Simulation summary

Formula, Symmetry, Method, Result
stannite-type Cu2ZnGeTe4, -, r2SCAN+rVV10, cell volume per atom 26.8 Å3/atom
TaAl2B4, "R-3m, No. 166", DFT (r2SCAN), ρ 6.63 g/cm^3; crystal binding energy relative to isolated atoms 5.96 eV per atom; total density of states (TDOS) at EF 0.185 per eV per atom